First-principles data

[transition-state theory on optB88-vdW//r²SCAN+rVV10 (no better than guessing on published processes)] bare Ru(0001) versus amorphous SiO2 with 4.1 OH per nm², initial uptake of RuO4 after the inhibitor thiophene (100 Pa; a full layer wherever it stays), precursor at 10 Pa (remark: r2SCAN+rVV10 missed its lab check on sticking probabilities; first steps on ideal surfaces, not a film's selectivity; one patch of a glass that a learned potential made; the limits are for a further step that takes 1 s or no time; the slab has a lower form; this approach missed its lab check on selectivity; uptake on Ru(0001) may be too high): minimum log10 ratio of the uptake rate on Ru(0001) to that on SiO₂ at 150 °C = 10.1, minimum log10 ratio of the uptake rate on Ru(0001) to that on SiO₂ at 250 °C = 9.0, minimum log10 ratio of the uptake rate on Ru(0001) to that on SiO₂ at 350 °C = 8.2, upper bound for the uptake rate on Ru(0001) relative to that on SiO₂, as log10, at 150 °C = 22.2, upper bound for the uptake rate on Ru(0001) relative to that on SiO₂, as log10, at 250 °C = 21.1, upper bound for the uptake rate on Ru(0001) relative to that on SiO₂, as log10, at 350 °C = 20.3